Computed values

[HISS] W2IrRu [Cmmm]: theoretical band gap = 0.00 eV
[OFR2] Hf2CrN3 (hafnium chromium nitride) [Immm], -1.5% biaxial strain in the (001) plane: theoretical band gap = 0.00 eV
[hybrid DFT (HSE06)] Ag2CdI4 (silver cadmium iodide) [P-42m]: theoretical band gap = 2.86 eV
[hybrid DFT (HSE06)] MgVO3 [Cmcm], +0.8% biaxial strain in the (100) plane: theoretical band gap = 4.02 eV
[OFR2] Lu-Ti-Ga compound LuTi2Ga4 [I4/mmm]: theoretical band gap = 0.00 eV
[hybrid DFT (HSE06)] KFr2AsH2F4 [I4/mmm]: theoretical band gap = 3.08 eV
[DD-RSH-CAM] chalcopyrite InAgTe2: theoretical band gap = 1.09 eV; vs lab value: band gap = 0.95 eV (chalcopyrite, thermal gap at 0 K)
[DSH] Cs2HgPo2 [P-1]: theoretical band gap = 1.94 eV
[rVV10] W2InGaO8 (tungsten indium gallium oxide) [Imm2]: theoretical band gap = 0.00 eV
[DFT-LDA] CaAgTeCl [R-3m]: theoretical band gap = 1.72 eV
[GAM] ZrGa7 [Fm-3m]: theoretical band gap = 0.00 eV
[DFT (PBEsol)] Al2In2PSb3 [P-4m2]: theoretical band gap = 0.40 eV
[r2SCAN+SOC] Y-Mg-Al-In compound Y6Mg2AlIn3 [I4mm]: theoretical band gap = 0.00 eV
[DFT (r2SCAN)] Bi2O2Se [I4/mmm], +1% biaxial strain in the (100) plane: theoretical band gap = 0.74 eV
[GW (G0W0@HSE06)] CdCu2SiSeTe3 [Cm], -3% uniaxial strain along [100]: theoretical band gap = 1.30 eV
[DFT (r2SCAN)] Ta-Ru-Ni-Al compound TaRuNiAl [P4mm]: theoretical band gap = 0.00 eV